compound, system, functional, remark, result
bare Cu(111), "reaction Ru(PhEt)(Et-chd) → Ru(PhEt)* + Et-chd* (Ru(PhEt)(Et-chd) = (1-ethyl-1,4-cyclohexadiene)(ethylbenzene)ruthenium) at a full inhibitor layer of pyridine (bound by pyridine → C5H4N* + ½ H2; 4.7 per nm²), 1.48 nm² cell, gas at 10 Pa", transition-state theory on rev-vdW-DF2//r2SCAN+rVV10, "not checked against measurements; a surface atom is drawn up, over an unknown barrier; from a constrained structure, not a true saddle; its electronic state is in doubt; the final products' energy is unknown; with estimated vibrations", "log10 of the site-normalized net reaction rate in s⁻¹ at 150 °C, with competing channels neglected -39.0; log10 of the site-normalized net reaction rate in s⁻¹ at 250 °C, with competing channels neglected -31.4; log10 of the site-normalized net reaction rate in s⁻¹ at 350 °C, with competing channels neglected -26.3"
"Si0.5Ge0.5(100) surface with each dimer's Si bearing OH and its Ge bearing H, on alternate sides of the dimer row", "reaction Ru(EtCp)2 → Ru(EtCp)* + EtCp* (with further changes of bonds, opening one of the surface's Si-Ge bonds; Ru(EtCp)2 = bis(ethylcyclopentadienyl)ruthenium), 1.22 nm² cell, gas at 10 Pa", transition-state theory on HSE06-D3(BJ)//r2SCAN+rVV10, "r2SCAN+rVV10 missed its lab check on sticking probabilities; a higher saddle may lie on the way; crowded by its periodic images; one random arrangement of the alloy; other bonds change too; the product can fall back, so it assumes a further step that takes 1 s; with estimated vibrations", "log10 of the site-normalized net reaction rate in s⁻¹ at 150 °C, with competing channels neglected -32.2; log10 of the site-normalized net reaction rate in s⁻¹ at 250 °C, with competing channels neglected -26.6; log10 of the site-normalized net reaction rate in s⁻¹ at 350 °C, with competing channels neglected -24.3; log10 of the site-normalized net reaction rate in s⁻¹ at 450 °C, with competing channels neglected -22.9"
non-crystalline SiO2 with 4.1 surface OH groups per square nanometer, "reaction [C2H3O2]* + CoCp(CO)2 → [C2H3O2]Co(C5H5)(CO)* + CO (CoCp(CO)2 = dicarbonyl(cyclopentadienyl)cobalt) at a full inhibitor layer of acetic acid (bound by AcOH + OH* → C2H3O2* + H2O; 3.4 per nm²), 1.45 nm² cell, gas at 10 Pa", transition-state theory on HSE06-D3(BJ)//r2SCAN+rVV10, not checked against measurements; an unconfirmed saddle; its electronic state is in doubt; one patch of a glass that a learned potential made; the slab has a lower form; with estimated vibrations, "log10 of the site-normalized net reaction rate in s⁻¹ at 150 °C, with competing channels neglected -14.3; log10 of the site-normalized net reaction rate in s⁻¹ at 250 °C, with competing channels neglected -11.6; log10 of the site-normalized net reaction rate in s⁻¹ at 350 °C, with competing channels neglected -9.8"
Cl-terminated monoclinic HfO2(-111) (2.3 terminal and 6.9 bridging Cl nm⁻²), "reaction Cl* + Hf(OtBu)4 → OtBu* + HfCl(OtBu)3 (Hf(OtBu)4 = tetrakis(tert-butoxo)hafnium), 1.31 nm² cell, gas at 10 Pa", transition-state theory on optB88-vdW//r2SCAN+rVV10, r2SCAN+rVV10 missed its lab check on sticking probabilities; a higher saddle may lie on the way; crowded by its periodic images; includes the strain of a crowded layer, "log10 of the site-normalized net reaction rate in s⁻¹ at 150 °C, with competing channels neglected -16.8; log10 of the site-normalized net reaction rate in s⁻¹ at 250 °C, with competing channels neglected -14.8; log10 of the site-normalized net reaction rate in s⁻¹ at 350 °C, with competing channels neglected -13.5; log10 of the site-normalized net reaction rate in s⁻¹ at 450 °C, with competing channels neglected -12.5"